DFT results

When Ru substituting for Al at the Σ5 (310)[001] symmetric tilt grain boundary in CsCl-type RhAl (one solute atom per 0.84 nm²) is calculated with r2SCAN (remark: not checked against measurements; a lower, rearranged form isn't counted), the impurity segregation energy at the most favourable site with respect to a substitutional lattice site in bulk RhAl (negative = exothermic) is -1.19 eV.

We ran r2SCAN on substitutional Cl on Rh sites at the RhAl(110)/O-terminated α-quartz SiO2(0001) coincidence interface (substitutional at the most loosely packed Rh site, 1.25 nm² per solute, 10:6 supercell matching, rotation 0°, in-plane strain in SiO2 of 0.9% and -1.1%) (remark: not checked against measurements; an idealized interface, with no sites tried inside the SiO2; the partner has distorted; the solute relaxes over 1 Å off that site) and found that its segregation energy relative to a substitutional site in bulk RhAl (negative = favorable segregation) is -6.34 eV.